LDA run on Rh₃W (P6₃/mmc), substitutional gallium on the tungsten site (GaW), with 25% gallium finished: density of electronic states g(E) within roughly 0.4 eV on either side of the Fermi level = 0.740 states/eV per atom
HSEsol run on Zn₅Y₂Si (P2₁/m), substitutional aluminum on the zinc site (AlZn) (3-fold site), substituted fraction x = 1/20 finished: density of electronic states g(E) within roughly 0.4 eV on either side of the Fermi level = 0.271 states/eV per atom
AM05 run on TiNb2V (F-43m) finished: density of electronic states g(E) within roughly 0.2 eV on either side of the Fermi level = 1.929 states/eV per atom, average Fermi velocity = 3.514 10⁵ m/s
r2SCAN run on ZnSrBaP₂(100) (Cmc2₁), 6.4 Å thick film finished: surface formation energy = 0.79 J/m2
r2SCAN run on Si3CGe2 (P3m1), (11-20) surface, 7.3 Å film (remark: doubtful: the gap is so narrow that the bands may be crossed or inverted) finished: calculated lowest direct band-gap energy E_dir = 0.180 eV
PBEsol run on InScYN₃(010) (Pmmn), 11.8 Å thick film finished: ionisation energy = 3.91 eV
r²SCAN+SOC run on CaPtGa2 (Cmcm), (010) surface, 10.1 Å film finished: work function = 2.72 eV
vdW-DF3-opt1 run on Pt₂Te (P6₃/mmc), substitutional phosphorus on the tellurium site (PTe), substituted fraction x = 1/8 finished: density of electronic states g(E) within roughly 0.4 eV on either side of the Fermi level = 0.441 states/eV per atom